First-principles data

3C-carborundum in F$\bar{4}$3m, Al$_\text{Si}$–C$_\text{Si}$ pair, lowest-energy structure taken separately for each charge by DD-r2SCAN (remark: not checked against measurements) => acceptor ionization energy (0/-) 0.63 eV, dε(0/-1)/dP, referenced to the VBM 0 meV/GPa, d(E$_{C}$ − E$_{T}$)/dp, 0/-1 level -2 meV/GPa
a single Zn adatom on bare InP(110) by rev-vdW-DF2 (remark: the same calculation in r2SCAN+rVV10 missed its lab check on barriers; the adatom is metastable, as it's lower once it enters or rearranges the surface) => E$_{a}$ for hopping along the fast-diffusion direction 0.409 eV, E$_{d}$ (hopping, second easiest direction) 0.618 eV
CH$_{3}$O* on Al/Cu-terminated η2-CuAl(001) (b < c < a), 1.23 nm² surface supercell by rev-vdW-DF2 (remark: not checked against measurements; the surface itself rearranges) => mean energy of formation per adspecies at a surface density of 4.1 nm⁻², relative to CH$_{4}$(g), H$_{2}$O(g) and H$_{2}$(g) -0.38 eV, mean energy of formation per adspecies at a surface density of 5.7 nm⁻², relative to CH$_{4}$(g), H$_{2}$O(g) and H$_{2}$(g) -0.32 eV
amorphous InGaZnO4 with 6.9 OH per nm², band of the bend of OH bonded to Ga and In (the 2nd highest in wavenumber of 3 such; one mode per cell) at the reacting site before the step O-H* + AlMe3 → O-AlMe2* + CH4, 1.2 nm² cell by r2SCAN+rVV10 (remark: such values missed their lab check in r2SCAN+rVV10; one small patch, and a learned potential made the glass) => harmonic wavenumber 948 cm^-1, harmonic frequency of the deuterated isotopologue (D replacing H) 715 cm^-1
m-HfO$_{2}$($\bar{1}$11) surface, adsorbate-free, reaction AlMe2Cl → AlMeCl* + Me* (dissociative adsorption), 1.31 nm² surface cell by transition-state theory on rev-vdW-DF2//r2SCAN+rVV10 (remark: r2SCAN+rVV10 missed its lab check on barriers; a higher saddle may lie on the way; other bonds change too) => log10 of the rate constant (s⁻¹) for reaction from the adsorbed state at 100 °C 3.6, log10 of the rate constant (s⁻¹) for reaction from the adsorbed state at 200 °C 5.5, log10 of the rate constant (s⁻¹) for reaction from the adsorbed state at 300 °C 6.8, log10 of the rate constant (s⁻¹) for reaction from the adsorbed state at 400 °C 7.7
the reaction 5 Ti(CH3)2Cp2(g) + 13 SiCl4(g) + 36 H2(g) → Ti5Si3(s) + 10 cyclo[CH(SiH3)CHCHCHCH](g) + 5 C2H4(g) + 52 HCl(g) by ωB97M-V with measured sublimation enthalpies and rev-vdW-DF2's formation energy of the solid (remark: this method missed its lab check) => Δ$_{r}$H(298 K) 46.24 eV
SiF$_{3}$* → SiF$_{2}$* + F* step on ZrSi$_{2}$(021) with Si termination and axes c < a < b by harmonic transition-state theory on rev-vdW-DF2 (remark: this method missed its lab check on barriers; the barrier may be too low, as DFT didn't follow the whole path) => log10 k$_{fwd}$ (s⁻¹) at 200 °C 2.1, log10 k$_{fwd}$ (s⁻¹) at 300 °C 4.1, log10 k$_{fwd}$ (s⁻¹) at 400 °C 5.4, log10 k$_{b}$ (s⁻¹ per site, unit coverages) at 300 °C 4.3
monoclinic ZrO2 in P21/c, N on O's site next to Sc on Zr's site, charge +1, at a 3-fold site of O, C1 symmetry, local vibrational mode: the only one, mainly a stretch of O-N by r2SCAN => kinetic energy distribution (KED) fraction for the N atom in the defect 0.55, squared amplitude of the normalised mass-weighted eigenvector on one O atom at a distance of 1.39 Å from the defect N 0.44
Ga on Si's site near the interface of Si3N4 on the polar faces of GaN, 2.6 Å into the amorphous Si3N4 from interface 1, the Ga face, (0001), of GaN against Si3N4, at a site bonded to 4 N by HSE06 (remark: one site in one model; the defect moves or rebonds away from this site) => total spin magnetisation in charge state 0 1 Bohr magnetons, Ga–N bond length, the shortest bond of the Ga atom, in charge state 0 1.753 Å, intrinsic atomic orbital charge, Ga atom, q = 0 0.90 e, largest Hirshfeld atomic magnetic moment, on N, in charge state 0 0.58 Bohr magnetons
XeF$_{2}$ on bare h-La$_{2}$O$_{3}$(0001), coverage 0.83 per nm², reacted: split into Xe (on La) and 2 × F (on La), 2 Xe-F bonds opened by RPBE-D3//r2SCAN+rVV10 (remark: not checked against measurements; other products may be lower) => E$_{ads}$ for reactive adsorption from the gas phase (negative if exothermic) -3.79 eV
GeH$_{4}$ adsorbed on the hydroxylated (010) surface of β-Ga$_{2}$O$_{3}$ bearing 5.8 terminal OH/nm² and 5.8 bridging OH/nm², associative (non-dissociative) adsorption at 0.73 nm⁻² by r2SCAN+rVV10 => deformation energy of the substrate 0.01 eV, adsorbate distortion energy 0.00 eV, interaction term of the adsorption energy, with adsorbate and surface in their deformed geometries -0.36 eV, E$_{c}$^nl contribution to E$_{ads}$ -0.20 eV, ZPE change on adsorption 0.04 eV, highest harmonic vibrational frequency of the adsorbate 2195 cm^-1
SiO$_{2}$/Si$_{0.75}$Ge$_{0.25}$(001) strained to Si, Si atom (bonded to 1 O at 1.68 Å, 2 Si at 2.34 to 2.46 Å and 1 Ge at 2.44 Å; 1.4 Å from the defect's centre; 0.9 Å into the amorphous SiO2 from the interface) at an O vacancy (charge 0; 1.8 Å into the amorphous SiO2 from the interface) in a stack by r2SCAN ΔSCF on HSE06 geometries (remark: atoms' shifts narrowly missed their lab check; one small model of the interface; the alloy is an ordered stand-in; the frozen core made Si's shifts 12% too large in test molecules) => Si 2p core-level shift (CLS) referenced to the same atom in the defect-free cell -0.69 eV
quartz-type germanium oxide, Zn$_\text{i}$ diffusion, path: the lowest for long-range travel along one line, charge +2 by HSE06 (remark: a rival form or path lies close; not checked against measurements) => lowest eigenvalue of the saddle-point elastic dipole tensor relative to the orientation-averaged ground state (positive for lattice expansion) -2.0 eV, middle principal value of the elastic dipole difference between the transition state and the orientational average of the ground state, positive for expansion -1.8 eV, largest principal value of the saddle-point elastic dipole tensor relative to the orientationally averaged ground-state dipole tensor (positive for lattice expansion) 2.5 eV
Al(CH$_{3}$)$_{2}$Cl* → Al(CH$_{3}$)$_{2}$* + Cl* on Al/Ir-terminated IrAl(110) with 2.9 preadsorbed CH$_{2}$CHCH$_{2}$ per nm², 1.02 nm² surface supercell by rev-vdW-DF2 (remark: this method missed its lab check on clean surfaces' barriers; the layer rearranges into a higher form than its reference, and a lower one may exist; the clean surface's value is doubtful) => ΔE$_{TS}$ relative to the clean surface (gas-phase reference for both) 0.91 eV
hydroxylated α-cristobalite SiO$_{2}$(101) (single silanols, 4.9 OH/nm²), band of the Hf-O stretch of O bonded to Hf and Zr (mixed with the Zr-O stretch of O bonded to Hf and Zr; one mode per cell) at the reacting site after the step Zr-O-H* + HfCl4 → Zr-O-HfCl3* + HCl (earlier: ZrCl4 binds at O-H and loses Cl as HCl, then H2O replaces the grafted group's Cl with OH, releasing HCl (three times)), 1.6 nm² supercell by rev-vdW-DF2 (remark: the product may have lower forms) => mean length of the bonds involved in the stretch 1.965 Å
fluorinated rutile SnO$_{2}$(110) (9.3 F/nm²), ligand transfer F* + SiHCl(CH3)2 → Cl* + SiHF(CH3)2, which hands Cl to a top Sn atom (originally bonded to 5 O and 1 F), surface unit cell of 1.29 nm² by r2SCAN+rVV10 (remark: sensitive to the slab's thickness) => Cl-Sn separation at the saddle point (bond formed in the reaction) 2.56 Å, Si-F separation at the saddle point (bond formed in the reaction) 1.94 Å, interatomic Si-Cl distance in the activated complex (bond cleaved by the reaction) 2.39 Å, interatomic F-Sn distance in the activated complex (bond cleaved by the reaction) 2.13 Å, lower bound for the TS imaginary mode (magnitude) 141 cm^-1